Simulation summary

thermal ALD of TaN on N-terminated ε-TaN(10-11) from Ta(CH3)3Cl2, then N2H4, doses: 10 Pa for 2 s then 100 Pa for 10 s, with 5 s purges by a mean-field microkinetic model on r²SCAN+rVV10//rev-vdW-DF2 (worse than guessing on published processes) (remark: this model missed its lab check; the model lacks some of a nitride's states, so a lack of growth may be false; growth from the precursor alone may be false; the model has no sink for the precursor's carbon, so any that stays limits growth; no growth of TaN, with solid C favoured; that may be false, as this functional puts deposition too far uphill) → net N growth per cycle (100 °C) 0.00 atoms/nm², net Ta growth per cycle (100 °C) 0.00 atoms/nm²